Calculations on gaseous WO2(OEt)2 with PBE0-D3(BJ) yield a shortest W-O distance, centre to ligand of 1.706 Å, a longest W-O bond length, centre to ligand of 1.856 Å, an IAO charge on the central W of 1.93 e and a q(W) of the central atom from Bader analysis of 2.94 e.
With ωB97X-D3(BJ), we obtain for gaseous WO2(OH) (name: hydroxodioxotungsten) a length of the shortest bond between central W and ligand O of 1.704 Å, a maximum centre-to-ligand W–O distance of 1.884 Å, a smallest O–W–O bond angle of 112 ° and a largest ∠O–W–O of 121 °.